Computed values

Q: What does PBEsol give for Sr₂HfAlO₆ (Fm3̄m)?
A: The lowest q = 0 optical phonon frequency ν_opt (minus sign if imaginary) is 58.14 1/cm, the λep is 0.149 and the mean free path of electrons at 300 K is 6.785 nm.

Task: estimate the PET-MAD-S 1.6 (machine-learned potential) result for W₃Te₄ (P6₃/m) (on the lattice of Nb3Te4).
Answer: lowest q = 0 optical phonon frequency ν_opt (minus sign if imaginary) -69.03 1/cm

Task: estimate the SOGGA result for Sb₃As (R3̄m) (remark: doubtful: it relaxed to a cell whose proportions differ from the given one's by over 8%).
Answer: lowest q = 0 optical phonon frequency ν_opt (minus sign if imaginary) 40.27 1/cm

Task: estimate the CHGNet 0.3.0 (machine-learned potential) result for TiSi (Cmcm).
Answer: lowest q = 0 optical phonon frequency ν_opt (minus sign if imaginary) 108.1 1/cm

Task: estimate the HSE06 result for Sr₂MgAg (P4mm).
Answer: lowest q = 0 optical phonon frequency ν_opt (minus sign if imaginary) 59.05 1/cm

Q: What does PBEsol give for GaAl₂N₂P (Cm) (-1.2% biaxial strain in the (100) plane)?
A: The lowest q = 0 optical phonon frequency ν_opt (minus sign if imaginary) is 154.5 1/cm.

Q: What does MACE-MPA-0 (machine-learned potential) give for YTi2N3 (P-3m1)?
A: The lowest q = 0 optical phonon frequency ν_opt (minus sign if imaginary) is 148.4 1/cm.

Task: estimate the MACE-MPA-0 (machine-learned potential) result for LiPdP (F4̄3m).
Answer: lowest q = 0 optical phonon frequency ν_opt (minus sign if imaginary) 183.5 1/cm

Q: What does HSE06 give for Nb₂W₅ (R3̄m)?
A: The lowest q = 0 optical phonon frequency ν_opt (minus sign if imaginary) is 145.0 1/cm.

Q: What does MACE-MPA-0 (machine-learned potential) give for AgHTe (P2₁/m) (on the lattice of NaHTe)?
A: The lowest q = 0 optical phonon frequency ν_opt (minus sign if imaginary) is 41.94 1/cm.

Task: estimate the HSE06 result for AgSnBi (F4̄3m).
Answer: lowest q = 0 optical phonon frequency ν_opt (minus sign if imaginary) 40.23 1/cm

Q: What does GFN1-xTB (tight binding) give for ScB₃As₄ (P4̄m2) (remark: doubtful: it relaxed to a cell whose proportions differ from the given one's by over 8%)?
A: The lowest q = 0 optical phonon frequency ν_opt (minus sign if imaginary) is -59.24 1/cm.

Q: What does PET-OMAD-S+D3(BJ) (machine-learned potential) give for NaLiAl2Te4 (I-4)?
A: The lowest q = 0 optical phonon frequency ν_opt (minus sign if imaginary) is 26.65 1/cm.

Task: estimate the r²SCAN result for Ag₄CuNCl₂ (Immm).
Answer: lowest q = 0 optical phonon frequency ν_opt (minus sign if imaginary) -47.76 1/cm

Q: What does SevenNet-l3i5 (machine-learned potential) give for Ba₂Nb₂O₇ (C2/m) (at 16 GPa)?
A: The lowest q = 0 optical phonon frequency ν_opt (minus sign if imaginary) is 55.66 1/cm.

Q: What does HSE06 give for MoPtO₄ (I4₁md)?
A: The lowest q = 0 optical phonon frequency ν_opt (minus sign if imaginary) is 169.6 1/cm.